Calculated properties

formula  system  method  remark  result
interstitial C near the interface of SiO2 on the polar faces of 4H-SiC  4.5 Å into the amorphous SiO2 from interface 2, the C face, (000-1), of 4H-SiC against SiO2, bonded to 1 O + 1 Si at charge +2, bonded to 1 O + 2 Si at charge -2  DFT (r2SCAN)  one site in one model; includes a wider rearrangement of the stack; its rebonding leaves an atom further out short of a bond; involves a charge that breaks a bond of the interface's own; not converged with the cell's size; the same calculation in HSE06 missed its lab check  U_eff (q = 0) 2.24 eV; U_eff (q = -1) 0.88 eV
O vacancy in the near-interface region of SiO₂ on polar-face Al₀.₂₅Ga₀.₇₅N  amorphous SiO₂ on Al₀.₂₅Ga₀.₇₅N(0001) (metal polarity), interface 1, 5.6 Å into the SiO₂, Si coordination 2  TASK  one site in one model; not converged with the cell's size; the same calculation in HSE06 missed its lab check  U_eff (q = +1) 0.47 eV
interstitial-type O defect near the boundary of non-crystalline HfO₂ on non-crystalline InGaZn₄O₇  0.1 Å into a-InGaZn₄O₇ from interface 2, q = +2: 2 O neighbours, q = -2: 1 Ga + 1 Hf + 1 Zn neighbours  TASK  one site in one model; the same calculation in HSE06 missed its lab check  U_eff (q = +1) 1.83 eV; U_eff (q = 0) -0.04 eV
interstitial C near the interface of amorphous Al2O3 on amorphous InGaZn4O7  1.3 Å into the amorphous Al2O3 from interface 2, bonded to 2 O + 1 Zn at charge +2, bonded to 1 Al + 1 In + 2 O at charge 0  hybrid DFT (HSE06)  one site in one model; includes a wider rearrangement of the stack; not converged with the cell's size; its depth differs with its charge; this method missed its lab check  U_eff (q = +1) -0.66 eV
a Si vacancy near the interface of SiO2 on Si(111)  0.9 Å into the Si from interface 1, at a site bonded to 1 O + 3 Si  DFT (r2SCAN)  one site in one model; includes a wider rearrangement of the stack; the carrier is trapped on other atoms nearby; its rebonding leaves an atom further out short of a bond; a broken-symmetry spin state; the same calculation in HSE06 missed its lab check  U_eff (q = -1) 0.67 eV
N substituting for O near the a-Al₂O₃/a-InGa₃Zn₂O₈ interface  layer: amorphous InGa₃Zn₂O₈, distance from interface 1: 6.3 Å, bonded atoms: 1 Ga + 2 In + 1 Zn  DFT (r2SCAN)  one site in one model; includes a wider rearrangement of the stack; not converged with the cell's size; its depth differs with its charge; the same calculation in HSE06 missed its lab check  U_eff (q = +1) -0.08 eV